Simulation summary

orthorhombic AgKTa2S6 (Cmmm); r2SCAN; E_f -0.86 eV/atom
rhombohedral PtIrNiAl (R3m); SevenNet-l3i5 (machine-learned potential); E_f -0.31 eV/atom
rhombohedral PtNiSi4 (R-3m); MACE-MPA-0 (machine-learned potential); E_f -0.35 eV/atom
trigonal ordered ZrS1.5Se0.5 (P3m1); PBE+D3(BJ); E_f -1.60 eV/atom
Au6GaSb (Pmm2); PET-OMAD-S (machine-learned potential) (remark: doubtful: it relaxed to a cell whose proportions differ from the given one's by over 8%); E_f -0.02 eV/atom
TiAgAl (P3m1); r2SCAN; E_f -0.04 eV/atom
trigonal silver aluminium oxide (P3m1); LDA; E_f -1.79 eV/atom
ZrNbSi2 (Pmc21); PBEsol (remark: doubtful: it includes the strain energy of another functional's geometry); E_f -0.82 eV/atom
SrCd2Si2 (P-3m1); PW91; E_f -0.05 eV/atom
MoNbS2Se2 (P3m1); PBE (remark: doubtful: it includes the strain energy of another functional's geometry); E_f -0.87 eV/atom
trigonal CaMg2Bi2 (P-3m1); SevenNet-l3i5 (machine-learned potential); E_f -0.52 eV/atom
orthorhombic HfTaSi2 (Pmmm); PBEsol; E_f -0.40 eV/atom
tetragonal ordered Li0.5Na0.5Br (P4/mmm); AM05 (remark: doubtful: it includes the strain energy of another functional's geometry); E_f -1.51 eV/atom
Mg5Zn2O7 (I4/mmm); SevenNet-0 (machine-learned potential); E_f -2.34 eV/atom
orthorhombic ordered Ga2Sn0.5Si0.5O5 (Amm2); PBEsol; E_f -1.98 eV/atom
rock salt zirconium(III) nitride (Fm-3m); PBE; E_f -1.97 eV/atom; vs experiment: formation enthalpy = -365.5 kJ/mol (298 K)
trigonal HfZrTiS6 (P3m1); r2SCAN+rVV10 (remark: doubtful: it includes the strain energy of another functional's geometry); E_f -1.43 eV/atom
monoclinic ordered InP0.25Sb0.5As0.25 (Pm); MACE-MPA-0 (machine-learned potential); E_f -0.16 eV/atom
antiperovskite Ti3InC; PET-OMat-S (machine-learned potential); E_f -0.57 eV/atom
K2LiMn3F12 (C2/m); PBE+U; E_f -2.93 eV/atom
tetragonal Cd3S2Se (I-4m2); r2SCAN+D3(BJ) (remark: doubtful: it includes the strain energy of another functional's geometry); E_f -0.80 eV/atom
Ta4OSe7 (P3m1); MACE-MPA-0 (machine-learned potential) (remark: doubtful: it includes the strain energy of another functional's geometry); E_f -0.93 eV/atom
rhombohedral Zr3CN (R3c); PBE (remark: doubtful: it includes the strain energy of another functional's geometry); E_f -1.15 eV/atom
orthorhombic SrYCoO4 (Cmcm), Amm2 atomic arrangement with 78% mixed pairs; PBEsol; E_f -2.46 eV/atom